DFT-PBE gives monoclinic VW3Se6Te2 [Pm, monoclinic] (remark: doubtful) an electronic DOS in a window of about ±0.4 eV centered on the Fermi energy of 0.288 states/eV per atom. rev-vdW-DF2 gives CuIn4GaS8 [F-43m] an electronic DOS in a window of about ±0.4 eV centered on the Fermi energy of 0.082 states/eV per atom. DFT-PBE predicts that Pt5CoAl6 [Cmmm] has an electronic DOS in a window of about ±0.4 eV centered on the Fermi energy of 0.415 states/eV per atom, a near-E_F spin polarization of -10.19 % and a largest single-site spin moment (m_max) of 0.828 μ_B. DFT (LDA) gives InB2As3 [P-6m2] (at 1 GPa) an electronic DOS in a window of about ±0.4 eV centered on the Fermi energy of 0.298 states/eV per atom. DFT (LDA) predicts that monoclinic Nb2Mo2Se7Te [Pm, monoclinic] has an electronic DOS in a window of about ±0.4 eV centered on the Fermi energy of 0.402 states/eV per atom. RPBE predicts that orthorhombic GaY2As3 [Cmcm, orthorhombic] (at 6 gigapascals) has an electronic DOS in a window of about ±0.4 eV centered on the Fermi energy of 0.193 states/eV per atom. AM05 gives KCo2In9 [P6/mmm] (-3% biaxial strain in the (10-10) plane) an electronic DOS in a window of about ±0.4 eV centered on the Fermi energy of 0.319 states/eV per atom. PBE+D3 gives GaB5N4P2 [P3m1] an electronic DOS in a window of about ±0.4 eV centered on the Fermi energy of 0.072 states/eV per atom. DFT-r2SCAN predicts that monoclinic Ni2PAsS2 [P2_1, monoclinic] has an electronic DOS in a window of about ±0.4 eV centered on the Fermi energy of 0.492 states/eV per atom. DFT-r2SCAN predicts that monoclinic TaNb2W3C5 [Cm, monoclinic] (ε_biax = +2% in the (010) plane, all other strains zero) has an electronic DOS in a window of about ±0.4 eV centered on the Fermi energy of 0.386 states/eV per atom, an E(ε) − E(0) of 17.59 meV atom⁻¹ and an average in-plane stress (tensile positive) of 11.57 GPa. WC gives orthorhombic InHgO [Cmme, orthorhombic] (at 9 gigapascals) (remark: doubtful) an electronic DOS in a window of about ±0.4 eV centered on the Fermi energy of 0.341 states/eV per atom. DFT-PBE gives orthorhombic TiMo2Co2Si3 [Cmcm, orthorhombic] (at 4 gigapascals) an electronic DOS in a window of about ±0.4 eV centered on the Fermi energy of 0.510 states/eV per atom. DFT-PBE gives trigonal RuIrCo [P3m1, trigonal] an electronic DOS in a window of about ±0.4 eV centered on the Fermi energy of 1.197 states/eV per atom and a largest single-site spin moment (m_max) of 1.367 μ_B. MS2 predicts that orthorhombic ZrGe2SiSe8 [Imm2, orthorhombic] (at 4 gigapascals) has an electronic DOS in a window of about ±0.4 eV centered on the Fermi energy of 0.394 states/eV per atom. DFT-r2SCAN predicts that trigonal Au4Ag5Sb3 [P3m1, trigonal] has an electronic DOS in a window of about ±0.4 eV centered on the Fermi energy of 0.261 states/eV per atom. DFT-PBEsol gives Mo6SnS8 Chevrel phase (-0.8% isotropic strain within the (10-10) plane) (remark: doubtful) an electronic DOS in a window of about ±0.4 eV centered on the Fermi energy of 0.471 states/eV per atom.